{"formula": "α-cristobalite SiO₂(101) surface with 4.9 single silanol groups per nm²", "case": "C atom (in C2H6NSb; bonded to 3 H and N; one of 2 alike) of the adsorbed product of the step O-Sb(NMe2)2* + H → O-Sb(NMe2)* + HNMe2 (earlier: Sb(NMe2)3 binds at O-H and loses NMe2 as HNMe2), surface coverage 0.61 nm⁻²", "xc": "r2SCAN on r2SCAN+rVV10 geometries", "remark": "the product may have lower forms; less sure, as electrons probably drifted into a level that the hole pulls down", "Bader atomic charge q(C) in the core-hole final state, hole charge counted [e]": -0.73, "number of electrons gained by the adsorbate on core-hole formation from Bader analysis, which overestimates the charge transfer": 0.09}